Relaxed structures from a DFT study of the reaction O-Zr(NEtMe)3* + H2O + H2O → O-Zr(NEtMe)2(OH)* + HNEtMe + H2O (co-reactant's ligand exchange; following O-H* + Zr(NEtMe)4 → O-Zr(NEtMe)3* + HNEtMe; the grafted Zr is bonded to one O and one OH of the surface) on α-cristobalite SiO2(101) with 4.9 single silanols per nm²

They can include metastable forms, forms that only their symmetry keeps from distorting, and reference structures, such as a clean host or a free molecule. Many lattices were held, and may come from another functional. Learned potentials proposed many of the starting structures, and made any amorphous part.

A slab (9 C, 39 H, 3 N, 64 O, 32 Si and 1 Zr atoms), relaxed in r2SCAN+rVV10 with the first 40 atoms held:
148
Lattice="12.8567 0 0 -2.0524 12.6918 0 0 0 27.5" pbc="T T F"
H 7.08 2.814 6
H 3.353 5.987 6
H -0.375 9.16 6
H 8.755 12.333 6
H 1.73 0.184 6.474
H 10.859 3.357 6.474
H 7.132 6.53 6.474
H 3.405 9.703 6.474
O 5.86 1.102 7.332
O 2.133 4.275 7.332
O 11.262 7.448 7.332
O 7.535 10.621 7.332
Si 6.589 2.542 7.355
Si 2.862 5.715 7.355
Si -0.866 8.888 7.355
Si 8.264 12.061 7.355
Si 2.254 0.294 7.843
O 9.266 0.518 7.774
Si 11.383 3.467 7.843
O 5.539 3.691 7.774
Si 7.656 6.64 7.843
O 1.812 6.864 7.774
Si 3.929 9.813 7.843
O 10.942 10.037 7.774
O 0 2.816 7.898
O 9.129 5.989 7.898
O 5.402 9.162 7.898
O 1.675 12.335 7.898
Si 5.232 0.017 8.345
O 2.383 1.84 8.29
Si 1.505 3.19 8.345
O 11.512 5.013 8.29
Si 10.634 6.363 8.345
O 7.785 8.186 8.29
Si 6.907 9.536 8.345
O 4.058 11.358 8.29
O 7.806 2.577 8.414
O 4.078 5.75 8.414
O 0.351 8.923 8.414
O 9.48 12.096 8.414
Si 9.108 1.72 8.853
O 10.408 2.677 8.867
Si 5.379 4.892 8.852
O 6.68 5.85 8.865
Si 1.651 8.063 8.852
O 2.953 9.021 8.866
Si 10.781 11.238 8.853
O -0.775 12.195 8.866
O 5.222 0.681 9.815
O 1.525 3.83 9.824
O 10.658 7.003 9.825
O 6.908 10.183 9.828
O 5.197 4.314 10.35
O 1.469 7.451 10.336
O 10.58 10.662 10.348
O 8.935 1.142 10.355
O 0.069 2.169 11.25
O 9.185 5.343 11.234
O 5.455 8.52 11.244
O 1.705 11.719 11.218
Si 4.536 0.444 11.257
Si 0.854 3.589 11.267
Si 9.978 6.757 11.261
Si 6.25 9.929 11.275
O 3.549 1.66 11.636
O -0.171 4.801 11.587
O 8.956 7.964 11.589
O 5.23 11.126 11.654
Si 9.409 1.365 11.89
Si 5.661 4.536 11.886
Si 1.931 7.699 11.869
Si 11.074 10.86 11.881
O -0.318 10.236 12.11
O 10.873 0.757 12.176
O 7.129 3.918 12.156
O 5.793 6.106 12.246
O 3.399 7.086 12.16
O 2.058 9.271 12.179
O 5.738 0.461 12.348
O 9.513 2.931 12.264
O -1.668 12.425 12.264
Si 12.43 1.123 12.393
O 1.998 3.623 12.404
Si 8.676 4.307 12.379
O 11.128 6.774 12.4
Si 4.946 7.472 12.381
O 7.416 9.95 12.397
Si 1.231 10.653 12.362
Si -0.393 5.921 12.738
Si 8.74 9.085 12.74
Si 5 12.309 12.726
O 8.339 0.585 12.829
Si 3.326 2.778 12.805
O 4.603 3.781 12.841
O 0.868 6.931 12.824
O 10.011 10.077 12.824
O 8.913 4.992 13.842
O 5.188 8.144 13.849
O 1.544 11.284 13.789
O -0.174 1.795 13.858
H 0.745 1.789 14.17
H 6.081 1.785 14.217
O 3.003 2.128 14.236
H 9.826 4.957 14.164
O -0.727 5.197 14.161
H 6.109 8.136 14.152
O 8.392 8.361 14.161
O 4.619 11.696 14.209
H -0.327 4.333 14.319
H 8.76 7.481 14.309
H 5.009 10.857 14.487
H 2.646 8.698 14.765
H 3.715 1.751 14.881
H 1.8 0.014 15.112
H -1.138 10.364 15.1
H 10.434 11.575 15.247
C 6.014 1.927 15.296
H 5.867 3.004 15.456
Zr 2.419 11.769 15.529
H 6.982 1.653 15.741
C 2.36 8.475 15.798
C -1.559 11.134 15.753
N 4.905 1.154 15.865
H 2.269 7.39 15.884
H 1.374 8.914 15.988
C -0.514 12.203 16.052
H 4.369 8.531 16.57
N 3.533 10.457 16.645
H 1.102 0.287 16.706
H 10.936 10.65 16.664
N 0.713 11.689 16.651
H 4.065 3.621 16.751
C 3.399 9.019 16.764
H 2.718 2.508 17.001
C 4.66 1.59 17.255
H 5.544 10.607 17.314
C 3.714 2.781 17.357
H 4.603 12.103 17.412
C 4.54 11.013 17.526
H 5.624 1.838 17.726
H 4.238 0.761 17.834
H 3.123 8.755 17.8
H -0.149 10.331 18.047
C 0.53 11.195 17.998
H 3.63 3.121 18.393
H 1.49 10.882 18.416
H 4.321 10.803 18.585
H 0.109 11.974 18.656

A slab (6 C, 32 H, 2 N, 65 O, 32 Si and 1 Zr atoms), relaxed in r2SCAN+rVV10 with the first 40 atoms held:
138
Lattice="12.8567 0 0 -2.0524 12.6918 0 0 0 27.5" pbc="T T F"
H 7.08 2.814 6
H 3.353 5.987 6
H -0.375 9.16 6
H 8.755 12.333 6
H 1.73 0.184 6.474
H 10.859 3.357 6.474
H 7.132 6.53 6.474
H 3.405 9.703 6.474
O 5.86 1.102 7.332
O 2.133 4.275 7.332
O 11.262 7.448 7.332
O 7.535 10.621 7.332
Si 6.589 2.542 7.355
Si 2.862 5.715 7.355
Si -0.866 8.888 7.355
Si 8.264 12.061 7.355
Si 2.254 0.295 7.843
O 9.267 0.518 7.773
Si 11.383 3.467 7.843
O 5.539 3.691 7.773
Si 7.656 6.64 7.843
O 1.812 6.864 7.773
Si 3.929 9.813 7.843
O 10.941 10.037 7.773
O 0 2.816 7.898
O 9.129 5.989 7.898
O 5.402 9.162 7.898
O 1.675 12.335 7.898
Si 5.232 0.017 8.345
O 2.383 1.84 8.29
Si 1.505 3.19 8.345
O 11.512 5.013 8.29
Si 10.634 6.363 8.345
O 7.785 8.186 8.29
Si 6.907 9.536 8.345
O 4.058 11.358 8.29
O 7.806 2.577 8.414
O 4.078 5.75 8.414
O 0.351 8.923 8.414
O 9.481 12.096 8.414
Si 9.108 1.72 8.853
O 10.408 2.678 8.866
Si 5.379 4.893 8.852
O 6.68 5.85 8.864
Si 1.651 8.062 8.85
O 2.952 9.022 8.865
Si 10.78 11.238 8.854
O -0.774 12.193 8.865
O 5.215 0.664 9.826
O 1.52 3.84 9.818
O 10.661 7.014 9.82
O 6.914 10.188 9.824
O 1.469 7.438 10.329
O 10.574 10.662 10.349
O 8.939 1.146 10.358
O 5.202 4.315 10.35
O 9.197 5.357 11.226
O 5.443 8.545 11.24
Si 4.55 0.459 11.284
O 0.091 2.171 11.254
Si 0.854 3.603 11.262
Si 9.983 6.774 11.257
Si 6.25 9.948 11.269
O 1.712 11.739 11.296
O 3.565 1.686 11.644
O -0.184 4.802 11.584
O 8.959 7.978 11.585
O 5.241 11.159 11.634
Si 9.422 1.377 11.89
Si 5.678 4.553 11.881
Si 1.937 7.689 11.86
Si 11.074 10.858 11.88
O 7.145 3.934 12.149
O 3.407 7.08 12.146
O -0.321 10.223 12.095
O 10.886 0.767 12.17
O 5.812 6.127 12.223
O 2.062 9.262 12.159
O 9.528 2.945 12.255
O -1.658 12.424 12.26
O 5.76 0.5 12.369
Si 12.445 1.124 12.393
O 2.01 3.664 12.386
Si 8.692 4.32 12.372
O 11.136 6.794 12.393
Si 4.95 7.483 12.369
O 7.413 9.961 12.394
Si 1.223 10.63 12.389
Si -0.395 5.927 12.733
Si 8.737 9.094 12.74
Si 5.016 12.327 12.725
O 8.356 0.603 12.84
Si 3.334 2.822 12.792
O 4.623 3.806 12.846
O 0.878 6.921 12.819
O 10.009 10.086 12.832
O 8.931 5.008 13.834
O 5.186 8.151 13.84
O -0.159 1.793 13.859
O 1.5 11.175 13.858
H 0.76 1.795 14.172
O 2.986 2.198 14.234
H 9.845 4.976 14.156
O -0.743 5.21 14.156
H 6.103 8.132 14.153
O 8.383 8.363 14.155
O 4.653 11.678 14.197
H -0.326 4.36 14.338
H 8.749 7.482 14.3
H 5.036 10.822 14.435
H 3.716 1.784 14.779
H 2.581 8.599 14.775
H -1.088 10.603 15.126
H 5.734 1.335 15.241
H 2.005 0.177 15.375
H 10.567 11.879 15.398
O 4.902 0.959 15.545
Zr 2.451 11.655 15.555
C 2.33 8.418 15.825
H 2.17 7.344 15.944
C -1.46 11.33 15.854
H 1.381 8.922 16.049
C -0.344 12.288 16.26
H 4.377 8.375 16.481
N 3.644 10.342 16.584
C 3.447 8.913 16.727
H 11.001 10.782 16.713
N 0.842 11.625 16.795
H 1.332 0.332 16.99
H 5.72 10.389 17.04
H 4.869 11.932 17.226
C 4.766 10.847 17.35
H 3.218 8.67 17.78
H -0.099 10.189 18.052
C 0.635 11.007 18.086
H 4.647 10.65 18.427
H 1.576 10.593 18.455
H 0.273 11.74 18.824

A slab (6 C, 32 H, 2 N, 65 O, 32 Si and 1 Zr atoms), relaxed in r2SCAN+rVV10 with the first 40 atoms held:
138
Lattice="12.8567 0 0 -2.0524 12.6918 0 0 0 27.5" pbc="T T F"
H 7.08 2.814 6
H 3.353 5.987 6
H -0.375 9.16 6
H 8.755 12.333 6
H 1.73 0.184 6.474
H 10.859 3.357 6.474
H 7.132 6.53 6.474
H 3.405 9.703 6.474
O 5.86 1.102 7.332
O 2.133 4.275 7.332
O 11.262 7.448 7.332
O 7.535 10.621 7.332
Si 6.589 2.542 7.355
Si 2.862 5.715 7.355
Si -0.866 8.888 7.355
Si 8.264 12.061 7.355
Si 2.254 0.295 7.843
O 9.267 0.518 7.773
Si 11.383 3.467 7.843
O 5.539 3.691 7.773
Si 7.656 6.64 7.843
O 1.812 6.864 7.773
Si 3.929 9.813 7.843
O 10.941 10.037 7.773
O 0 2.816 7.898
O 9.129 5.989 7.898
O 5.402 9.162 7.898
O 1.675 12.335 7.898
Si 5.232 0.017 8.345
O 2.383 1.84 8.29
Si 1.505 3.19 8.345
O 11.512 5.013 8.29
Si 10.634 6.363 8.345
O 7.785 8.186 8.29
Si 6.907 9.536 8.345
O 4.058 11.358 8.29
O 7.806 2.577 8.414
O 4.078 5.75 8.414
O 0.351 8.923 8.414
O 9.481 12.096 8.414
Si 1.651 8.062 8.85
Si 9.108 1.72 8.853
O 10.408 2.678 8.866
Si 5.379 4.893 8.852
O 6.68 5.85 8.864
O 2.952 9.022 8.865
Si 10.779 11.238 8.854
O -0.774 12.193 8.866
O 5.221 0.667 9.824
O 1.522 3.84 9.818
O 10.662 7.012 9.821
O 6.916 10.187 9.824
O 1.469 7.436 10.327
O 10.567 10.664 10.349
O 8.938 1.145 10.358
O 5.201 4.316 10.351
O 0.093 2.167 11.248
O 9.196 5.357 11.229
O 5.453 8.54 11.243
Si 4.554 0.456 11.28
Si 0.855 3.598 11.261
Si 9.986 6.771 11.259
Si 6.255 9.945 11.271
O 1.72 11.733 11.28
O 3.565 1.678 11.643
O -0.182 4.796 11.586
O 8.966 7.98 11.589
O 5.243 11.153 11.636
Si 9.422 1.375 11.889
Si 5.677 4.549 11.883
Si 1.939 7.684 11.857
Si 11.076 10.857 11.877
O 7.145 3.93 12.148
O 3.41 7.077 12.142
O -0.318 10.221 12.075
O 10.888 0.766 12.167
O 5.812 6.121 12.231
O 2.065 9.258 12.155
O 9.529 2.942 12.255
O -1.656 12.423 12.26
O 5.761 0.495 12.368
Si 12.447 1.122 12.39
O 2.011 3.657 12.386
Si 8.692 4.317 12.373
O 11.139 6.788 12.395
Si 4.952 7.48 12.371
O 7.421 9.963 12.394
Si 1.225 10.627 12.373
Si -0.391 5.923 12.734
Si 8.744 9.096 12.743
Si 5.017 12.323 12.725
O 8.357 0.6 12.839
Si 3.335 2.812 12.792
O 4.623 3.797 12.847
O 0.882 6.917 12.817
O 10.018 10.086 12.839
O 8.929 5.002 13.836
O 5.184 8.149 13.843
O 1.498 11.18 13.839
O -0.157 1.796 13.853
H 0.761 1.794 14.169
O 2.984 2.183 14.232
H 9.842 4.968 14.16
O -0.734 5.207 14.159
H 6.1 8.129 14.158
O 8.385 8.366 14.158
O 4.654 11.671 14.196
H -0.319 4.355 14.339
H 8.757 7.489 14.308
H 5.03 10.811 14.426
H 3.715 1.769 14.776
H 2.505 8.588 14.757
H 5.738 1.323 15.227
H -0.209 12.602 15.206
O 4.907 0.953 15.54
Zr 2.435 11.653 15.542
C 2.261 8.403 15.807
H 2.094 7.33 15.922
H 1.318 8.912 16.04
H -1.228 11.653 16.275
C -0.374 12.352 16.264
H 4.312 8.338 16.445
H 0.416 1.388 16.588
N 3.603 10.311 16.564
C 3.39 8.883 16.703
N 0.813 11.669 16.769
C 1.313 0.933 17.021
H 2.13 1.658 16.971
H 5.688 10.313 16.978
H 4.873 11.873 17.191
C 4.75 10.788 17.31
H 3.168 8.637 17.756
H -0.256 10.346 18.022
H 1.101 0.727 18.073
C 0.606 11.033 18.052
H 1.492 10.457 18.33
H 4.649 10.587 18.388
H 0.417 11.757 18.856

A slab (6 C, 32 H, 2 N, 65 O, 32 Si and 1 Zr atoms), relaxed in r2SCAN+rVV10 with the first 40 atoms held:
138
Lattice="12.8567 0 0 -2.0524 12.6918 0 0 0 27.5" pbc="T T F"
H 7.08 2.814 6
H 3.353 5.987 6
H -0.375 9.16 6
H 8.755 12.333 6
H 1.73 0.184 6.474
H 10.859 3.357 6.474
H 7.132 6.53 6.474
H 3.405 9.703 6.474
O 5.86 1.102 7.332
O 2.133 4.275 7.332
O 11.262 7.448 7.332
O 7.535 10.621 7.332
Si 6.589 2.542 7.355
Si 2.862 5.715 7.355
Si -0.866 8.888 7.355
Si 8.264 12.061 7.355
Si 2.254 0.295 7.843
O 9.267 0.518 7.773
Si 11.383 3.467 7.843
O 5.539 3.691 7.773
Si 7.656 6.64 7.843
O 1.812 6.864 7.773
Si 3.929 9.813 7.843
O 10.941 10.037 7.773
O 0 2.816 7.898
O 9.129 5.989 7.898
O 5.402 9.162 7.898
O 1.675 12.335 7.898
Si 5.232 0.017 8.345
O 2.383 1.84 8.29
Si 1.505 3.19 8.345
O 11.512 5.013 8.29
Si 10.634 6.363 8.345
O 7.785 8.186 8.29
Si 6.907 9.536 8.345
O 4.058 11.358 8.29
O 7.806 2.577 8.414
O 4.078 5.75 8.414
O 0.351 8.923 8.414
O 9.481 12.096 8.414
Si 1.65 8.062 8.85
Si 9.108 1.72 8.853
O 10.408 2.677 8.866
Si 5.379 4.893 8.852
O 6.681 5.85 8.864
O 2.952 9.021 8.865
Si 10.78 11.237 8.853
O -0.775 12.193 8.866
O 5.221 0.675 9.821
O 1.523 3.833 9.822
O 10.662 7.012 9.821
O 6.916 10.183 9.826
O 1.464 7.439 10.328
O 10.574 10.658 10.348
O 8.936 1.144 10.356
O 5.202 4.32 10.353
O 9.198 5.356 11.228
Si 4.551 0.455 11.273
O 0.085 2.168 11.255
Si 0.857 3.594 11.266
Si 9.988 6.77 11.259
O 5.458 8.535 11.25
Si 6.26 9.94 11.274
O 1.724 11.728 11.258
O 3.559 1.67 11.649
O -0.174 4.798 11.588
O 8.968 7.978 11.59
O 5.246 11.148 11.638
Si 9.421 1.374 11.887
Si 5.678 4.549 11.885
Si 1.939 7.684 11.857
Si 11.078 10.856 11.877
O 7.147 3.93 12.147
O 3.409 7.073 12.132
O -0.313 10.227 12.088
O 10.884 0.76 12.165
O 5.81 6.119 12.243
O 2.069 9.258 12.157
O 9.529 2.941 12.253
O -1.656 12.422 12.255
O 5.758 0.489 12.362
Si 12.443 1.118 12.393
O 2.011 3.644 12.394
Si 8.693 4.317 12.372
O 11.141 6.786 12.394
Si 4.948 7.478 12.377
O 7.426 9.962 12.396
Si 1.234 10.63 12.361
Si -0.389 5.923 12.737
Si 8.748 9.093 12.746
Si 5.017 12.322 12.719
O 8.353 0.602 12.837
Si 3.338 2.806 12.8
O 4.626 3.791 12.845
O 0.882 6.92 12.82
O 10.023 10.083 12.839
O 8.932 5 13.835
O 5.158 8.151 13.849
O 1.528 11.204 13.82
O -0.163 1.783 13.86
H 0.744 1.728 14.2
O 3.007 2.177 14.245
H 9.844 4.966 14.16
O -0.735 5.207 14.16
H 6.066 8.126 14.185
O 8.396 8.364 14.161
O 4.644 11.681 14.192
H -0.308 4.362 14.348
H 8.762 7.483 14.308
H 4.983 10.809 14.436
H 3.759 1.834 14.801
H 2.446 8.602 14.89
H -0.73 11.481 15.098
H 5.873 1.439 15.257
Zr 2.453 11.8 15.473
O 5.038 1.068 15.557
C 2.133 8.549 15.937
H 1.216 9.139 16.059
C -0.67 11.859 16.121
H 0.829 0.118 16.156
H 1.887 7.508 16.158
N 0.713 12.002 16.514
N 3.552 10.446 16.583
H 4.138 8.437 16.701
C 3.237 9.056 16.848
H -1.202 11.152 16.778
H 5.613 10.354 17.094
H 4.898 11.975 17.135
C 4.696 10.916 17.34
H 3.023 1.844 17.538
H 2.943 8.927 17.905
C 0.898 12.406 17.901
H 1.426 1.262 18.037
C 2.501 1.143 18.194
H 1.969 12.317 18.151
H 4.54 10.817 18.427
H 0.377 11.701 18.572
H 2.716 1.411 19.232

A slab (6 C, 32 H, 2 N, 65 O, 32 Si and 1 Zr atoms), relaxed in r2SCAN+rVV10 with the first 40 atoms held:
138
Lattice="12.8567 0 0 -2.0524 12.6918 0 0 0 27.5" pbc="T T F"
H 7.08 2.814 6
H 3.353 5.987 6
H -0.375 9.16 6
H 8.755 12.333 6
H 1.73 0.184 6.474
H 10.859 3.357 6.474
H 7.132 6.53 6.474
H 3.405 9.703 6.474
O 5.86 1.102 7.332
O 2.133 4.275 7.332
O 11.262 7.448 7.332
O 7.535 10.621 7.332
Si 6.589 2.542 7.355
Si 2.862 5.715 7.355
Si -0.866 8.888 7.355
Si 8.264 12.061 7.355
Si 2.254 0.294 7.843
O 9.266 0.518 7.774
Si 11.383 3.467 7.843
O 5.539 3.691 7.774
Si 7.656 6.64 7.843
O 1.812 6.864 7.774
Si 3.929 9.813 7.843
O 10.942 10.037 7.774
O 0 2.816 7.898
O 9.129 5.989 7.898
O 5.402 9.162 7.898
O 1.675 12.335 7.898
Si 5.232 0.017 8.345
O 2.383 1.84 8.29
Si 1.505 3.19 8.345
O 11.512 5.013 8.29
Si 10.634 6.363 8.345
O 7.785 8.186 8.29
Si 6.907 9.536 8.345
O 4.058 11.358 8.29
O 7.806 2.577 8.414
O 4.078 5.75 8.414
O 0.351 8.923 8.414
O 9.48 12.096 8.414
Si 1.651 8.063 8.85
Si 9.108 1.719 8.853
O 10.408 2.677 8.867
Si 5.379 4.893 8.852
O 6.68 5.851 8.865
O 2.952 9.022 8.866
Si 10.78 11.238 8.853
O -0.774 12.194 8.867
O 5.217 0.665 9.825
O 1.522 3.837 9.821
O 10.658 7.013 9.822
O 6.92 10.191 9.822
O 1.47 7.437 10.328
O 10.571 10.659 10.346
O 8.939 1.14 10.356
O 5.203 4.316 10.351
O 9.193 5.364 11.239
O 5.445 8.548 11.232
Si 4.551 0.465 11.284
O 0.083 2.181 11.262
Si 0.855 3.607 11.267
Si 9.982 6.779 11.262
Si 6.25 9.952 11.264
O 1.708 11.748 11.297
O 3.569 1.694 11.642
O -0.174 4.814 11.587
O 8.964 7.988 11.592
O 5.239 11.163 11.622
Si 9.422 1.373 11.887
Si 5.679 4.556 11.882
Si 1.941 7.696 11.856
Si 11.075 10.862 11.875
O 3.41 7.086 12.146
O 2.067 9.271 12.146
O -0.322 10.221 12.087
O 10.885 0.762 12.172
O 9.529 2.942 12.244
O 7.145 3.935 12.155
O 5.814 6.13 12.221
O -1.652 12.429 12.244
O 5.761 0.502 12.369
Si 12.444 1.123 12.394
O 2.009 3.662 12.395
Si 8.693 4.317 12.377
O 11.137 6.799 12.397
Si 4.954 7.488 12.364
O 7.41 9.969 12.393
Si 1.22 10.632 12.384
Si -0.39 5.939 12.736
Si 8.736 9.109 12.742
Si 5.016 12.326 12.719
O 8.355 0.602 12.838
Si 3.339 2.823 12.796
O 4.621 3.814 12.849
O 0.881 6.936 12.82
O 10.009 10.1 12.833
O 8.935 4.983 13.846
O 5.194 8.161 13.832
O -0.161 1.775 13.867
O 1.491 11.169 13.856
H 6.112 8.14 14.144
H 0.759 1.777 14.175
O 3.001 2.19 14.237
H 9.851 4.955 14.163
O -0.735 5.227 14.163
O 8.375 8.391 14.162
O 4.659 11.658 14.184
H -0.287 4.398 14.367
H 8.792 7.542 14.351
H 5.016 10.782 14.39
H 2.516 8.541 14.704
H 3.731 1.762 14.771
H -1.078 10.647 15.131
H 5.746 1.306 15.266
H 10.609 11.942 15.445
H 2.062 0.193 15.453
O 4.91 0.918 15.541
Zr 2.469 11.611 15.547
C 2.288 8.344 15.756
H 2.119 7.27 15.861
C -1.432 11.359 15.883
H 1.351 8.856 16.009
C -0.291 12.275 16.317
H 4.347 8.26 16.362
N 3.658 10.238 16.502
C 3.433 8.811 16.636
H 11.017 10.794 16.725
H 5.758 10.226 16.84
N 0.883 11.566 16.815
H 1.407 0.298 17.079
H 4.957 11.784 17.109
C 4.833 10.698 17.213
H 3.226 8.562 17.692
H -0.075 10.104 18.029
C 0.677 10.905 18.085
H 4.771 10.479 18.291
H 1.613 10.459 18.427
H 0.337 11.618 18.853

A slab (6 C, 32 H, 2 N, 65 O, 32 Si and 1 Zr atoms), relaxed in r2SCAN+rVV10 with the first 40 atoms held:
138
Lattice="12.8567 0 0 -2.0524 12.6918 0 0 0 27.5" pbc="T T F"
H 7.08 2.814 6
H 3.353 5.987 6
H -0.375 9.16 6
H 8.755 12.333 6
H 1.73 0.184 6.474
H 10.859 3.357 6.474
H 7.132 6.53 6.474
H 3.405 9.703 6.474
O 5.86 1.102 7.332
O 2.133 4.275 7.332
O 11.262 7.448 7.332
O 7.535 10.621 7.332
Si 6.589 2.542 7.355
Si 2.862 5.715 7.355
Si -0.866 8.888 7.355
Si 8.264 12.061 7.355
Si 2.254 0.295 7.843
O 9.267 0.518 7.773
Si 11.383 3.467 7.843
O 5.539 3.691 7.773
Si 7.656 6.64 7.843
O 1.812 6.864 7.773
Si 3.929 9.813 7.843
O 10.941 10.037 7.773
O 0 2.816 7.898
O 9.129 5.989 7.898
O 5.402 9.162 7.898
O 1.675 12.335 7.898
Si 5.232 0.017 8.345
O 2.383 1.84 8.29
Si 1.505 3.19 8.345
O 11.512 5.013 8.29
Si 10.634 6.363 8.345
O 7.785 8.186 8.29
Si 6.907 9.536 8.345
O 4.058 11.358 8.29
O 7.806 2.577 8.414
O 4.078 5.75 8.414
O 0.351 8.923 8.414
O 9.481 12.096 8.414
Si 9.106 1.722 8.847
O 10.408 2.677 8.866
Si 5.377 4.892 8.858
O 6.682 5.846 8.866
Si 1.65 8.069 8.862
O 2.959 9.015 8.865
Si 10.777 11.239 8.852
O -0.774 12.19 8.866
O 5.294 0.6 9.85
O 1.53 3.832 9.822
O 10.644 6.993 9.83
O 6.946 10.169 9.822
O 8.908 1.151 10.344
O 10.529 10.685 10.349
O 5.182 4.335 10.364
O 1.441 7.55 10.381
O 0.015 2.157 11.171
Si 0.832 3.562 11.246
O 9.116 5.366 11.24
O 5.433 8.51 11.21
Si 6.23 9.923 11.236
O 1.688 11.668 11.235
Si 4.566 0.365 11.272
Si 9.945 6.761 11.258
O 3.606 1.637 11.519
O 5.216 11.15 11.516
O -0.175 4.783 11.576
O 8.947 7.988 11.582
Si 9.344 1.386 11.883
Si 5.589 4.54 11.92
Si 1.862 7.764 11.936
Si 11.003 10.885 11.884
O -0.398 10.244 12.09
O 10.809 0.779 12.17
O 7.066 3.951 12.216
O 3.341 7.162 12.185
Si 12.363 1.154 12.347
O 9.45 2.953 12.257
O 5.689 6.108 12.311
O -1.736 12.451 12.284
O 1.961 3.514 12.398
Si 8.62 4.331 12.392
O 11.092 6.743 12.399
Si 4.895 7.512 12.38
O 1.95 9.31 12.39
O 7.36 9.941 12.393
Si 1.119 10.709 12.437
O 5.681 0.318 12.472
Si 3.304 2.66 12.749
Si -0.427 5.891 12.733
Si 8.694 9.094 12.739
Si 5.025 12.214 12.722
O 8.264 0.617 12.808
O 4.532 3.737 12.845
O 0.817 6.916 12.843
O 9.941 10.115 12.839
O -0.245 1.911 13.778
O 5.151 8.259 13.815
O 1.244 11.491 13.82
O 8.886 5.011 13.856
O 3.055 1.829 14.087
H 0.684 1.932 14.059
H 9.812 5 14.144
O -0.765 5.125 14.136
H 6.067 8.24 14.134
O 8.356 8.348 14.15
H 4.918 10.424 14.058
O 5.006 11.388 14.127
H -0.497 4.197 14.19
H 8.687 7.448 14.262
H 5.897 2.224 14.494
H 0.92 0.006 14.981
Zr 3.647 0.19 15.263
H 10.173 10.911 15.526
C 6.012 2.347 15.573
H -1.031 10.279 15.582
H 3.984 11.78 15.583
H 6.441 3.339 15.749
H 6.696 1.583 15.946
H 4.094 2.923 15.94
O 3.204 12.123 16.047
C -1.19 12.389 16.034
C -1.734 10.964 16.064
N 4.705 2.164 16.234
H 0.148 0.387 16.513
N 0.137 12.544 16.621
H 10.946 10.618 17.085
C 4.802 2.168 17.707
H 5.383 1.282 17.984
H 6.459 3.548 18.023
H 4.866 4.32 17.989
C 0.225 12.233 18.031
H 3.787 2.025 18.092
C 5.412 3.426 18.305
H -0.091 11.207 18.255
H 1.258 12.335 18.373
H 1.649 0.221 18.63
H 5.369 3.377 19.396
